DFT results

Compound	System	Theory	Remark	Result
ClF₃ adsorbed on H-terminated Ge(100)-(2×1) with one H per dimer atom	molecularly adsorbed at 0.78 per nm²	r2SCAN+rVV10	not checked against measurements; at best metastable, as a reacted form is lower in r2SCAN+rVV10	adsorption energy (negative if bound) -0.55 eV
thiophene adsorbed on hydroxylated anatase TiO2(001), with 4.7 terminal OH per nm²	molecularly adsorbed at 0.78 per nm²	r2SCAN+rVV10	not checked against measurements; the real surface's reconstruction is left out	adsorption energy (negative if bound) -0.56 eV
Sr(C5Me5)2 adsorbed on α-cristobalite SiO2(101) with 4.9 single silanols per nm²	molecularly adsorbed at 0.61 per nm²	ωB97M-V//r2SCAN+rVV10	the same calculation in r2SCAN+rVV10 missed its lab check; at best metastable, as a reacted form is lower in r2SCAN+rVV10	adsorption energy (negative if bound) -1.43 eV
SiH₂Cl₂ adsorbed at the Ni-terminated (100) face of δ-Ni₂Si, with axes b < a < c	-	RPBE//rev-vdW-DF2	the same calculation in rev-vdW-DF2 missed its lab check	adsorption energy E_ads (negative = bound) -1.02 eV; reaction energy to form it from the gases HCl, SiH₄ and H₂ -2.44 eV